DFT results

Compound & System & Functional & Remark & ⁶⁷Zn quadrupole coupling C_Q (eQV_zz/h) [MHz] \\
\hline
a-InGaZnO$_{4}$ model prepared by cooling at 3 K/ps & Zn atom (bonded to 5 O at 1.95 to 2.31 Å), defect-free, quenched sample 5 & r2SCAN with semicore states & such values missed their lab check; a learned potential made the glass & -16.3 \\